crystal  symmetry  functional  result
Rb<sub>2</sub>TlLuF<sub>6</sub> (rubidium thallium lutetium fluoride)  #4  hybrid DFT (HSE06)  formation energy -3.2 eV per atom
CaAs  P-62m  hybrid DFT (HSE06)  computed band gap 0.4 eV
CuNiMnO<sub>4</sub> (copper nickel manganese oxide)  #74  r2SCAN+U  largest atomic moment 2.75 μB; magnetisation 0.66 T; size of the spin polarisation at Fermi level 100 %; lead of parallel spins over the best other order 9 meV per magnetic atom
Ca<sub>2</sub>CoVO<sub>5</sub> (calcium cobalt vanadium oxide)  #46  r2SCANh  band gap by r2SCANh 1.87 eV; excess of the least direct gap over the band gap by r2SCANh 0.10 eV